First-principles data

Formula; Symmetry; Case; Method; Remark; Result
BiOsBa2O6; #148; under an applied pressure of 3 GPa; PBEsol; "not the ground state; without LO-TO splitting"; highest-frequency Γ mode without LO–TO splitting 735 cm⁻¹
AlIn3ScN5; #160; -; HSE06; -; lowest zone-center optical phonon frequency (negative if imaginary) 57.79 cm⁻¹
V3TaCN3; #99; at the lattice parameters of TaNb3CN3; PBEsol; -; magnetic moment per atom 0.15 Bohr magnetons per atom
AlYBa2O5; #74; -; SCAN+rVV10; doubtful: it includes the strain energy of another functional's geometry; E_form -3.46 eV per atom
Hg6S5Se; P3m1; -; PET-MAD-S 1.6 (machine-learned potential); without LO-TO splitting; highest-frequency Γ mode without LO–TO splitting 275 cm⁻¹
AlAgAuY; #216; -; WC; -; volume per atom 19.2 Å³ per atom
Hf2ZrN; Cmmm; +1.2% uniaxial strain along [010]; r²SCAN; -; "lattice parameter a 4.838 angstrom; b-axis lattice constant 9.189 angstrom; lattice constant c 3.196 angstrom; mass density 10.80 g/cm^3; mean NN distance 2.236 angstrom; d_min(N–first shell) 2.175 angstrom"
Au2Ca2PSb; #156; -; MS2; -; electronic DOS in a window of about ±0.2 eV centered on the Fermi energy 0.179 states/eV per atom